{"formula": "methylated a-SiO2 slab modeling SiOCH, bearing 2.8 Si-CH3 groups and 1.4 OH groups per nm²", "case": "tricarbonyl(trimethylenemethane)ruthenium adsorbed on a full inhibitor layer of benzoic acid (bound by PhCOOH + OH* → C7H5O2* + H2O; 0.7 per nm²), 1.45 nm² cell", "xc": "transition-state theory on ωB97M-V//r2SCAN+rVV10", "remark": "not checked against measurements; one patch of a glass that a learned potential made; the slab may have a lower form; with estimated vibrations", "k_B T² d ln k_des/dT for molecular desorption at 250 °C [eV]": 0.54, "log10(k_des/s⁻¹) for molecular desorption at 150 °C": 11.1, "log10(k_des/s⁻¹) for molecular desorption at 250 °C": 12.3}
{"formula": "clean ruthenium (0001) surface", "case": "MoO2Cl2 adsorbed on a full inhibitor layer of butanal (bound by butanal → C4H7O* + ½ H2; 3.8 per nm²), less one molecule per cell,, 1.57 nm² cell", "xc": "transition-state theory on rev-vdW-DF2//r2SCAN+rVV10", "remark": "not checked against measurements; with estimated vibrations", "k_B T² d ln k_des/dT for molecular desorption at 400 °C [eV]": 2.60, "log10(k_des/s⁻¹) for molecular desorption at 250 °C": -7.7, "log10(k_des/s⁻¹) for molecular desorption at 400 °C": -2.0, "log10(k_des/s⁻¹) for molecular desorption at 550 °C": 1.5}
{"formula": "amorphous Si3N4 with 4.3 NH2 and 4.3 NH per nm²", "case": "trichloro(cyclopentadienyl)hafnium adsorbed, 1.16 nm² cell", "xc": "transition-state theory on optB88-vdW//r2SCAN+rVV10", "remark": "not checked against measurements; one patch of a glass that a learned potential made; the slab has a lower form", "k_B T² d ln k_des/dT for molecular desorption at 250 °C [eV]": 1.35, "log10(k_des/s⁻¹) for molecular desorption at 150 °C": 3.6, "log10(k_des/s⁻¹) for molecular desorption at 250 °C": 6.7, "log10(k_des/s⁻¹) for molecular desorption at 350 °C": 8.8, "log10(k_des/s⁻¹) for molecular desorption at 450 °C": 10.2}
{"formula": "clean tungsten (110) surface", "case": "trimethylaluminium adsorbed, 1.13 nm² cell", "xc": "transition-state theory on optB88-vdW//r2SCAN+rVV10", "remark": "not checked against measurements", "k_B T² d ln k_des/dT for molecular desorption at 250 °C [eV]": 1.68, "log10(k_des/s⁻¹) for molecular desorption at 150 °C": -0.3, "log10(k_des/s⁻¹) for molecular desorption at 250 °C": 3.6, "log10(k_des/s⁻¹) for molecular desorption at 350 °C": 6.2, "log10(k_des/s⁻¹) for molecular desorption at 450 °C": 8.0}
{"formula": "amorphous Al2O3 surface with an OH density of 7.2 nm⁻²", "case": "Mo(CO)6 adsorbed on a full inhibitor layer of butanoic acid (bound by nPrCOOH + OH* → C4H7O2* + H2O; 4.5 per nm²), 1.11 nm² cell", "xc": "transition-state theory on r2SCAN+rVV10", "remark": "not checked against measurements; one patch of a glass that a learned potential made; the slab has a lower form; with estimated vibrations", "k_B T² d ln k_des/dT for molecular desorption at 250 °C [eV]": 0.39, "log10 of the pre-exponential for desorption of the adsorbed molecule without reaction, in s⁻¹, at 250 °C": 16.4, "log10(k_des/s⁻¹) for molecular desorption at 150 °C": 11.7, "log10(k_des/s⁻¹) for molecular desorption at 250 °C": 12.7}
{"formula": "amorphous HfO2 surface with an OH density of 6.7 nm⁻²", "case": "(cyclopentadienyl)tris(dimethylamido)hafnium adsorbed on a full inhibitor layer of pivalic acid (bound by tBuCOOH + OH* → C5H9O2* + H2O; 3.3 per nm²), less one molecule per cell,, 1.19 nm² cell", "xc": "transition-state theory on optB88-vdW//r2SCAN+rVV10", "remark": "not checked against measurements; one patch of a glass that a learned potential made; with estimated vibrations", "k_B T² d ln k_des/dT for molecular desorption at 250 °C [eV]": 1.29, "log10(k_des/s⁻¹) for molecular desorption at 150 °C": 3.7, "log10(k_des/s⁻¹) for molecular desorption at 250 °C": 6.6, "log10(k_des/s⁻¹) for molecular desorption at 350 °C": 8.6}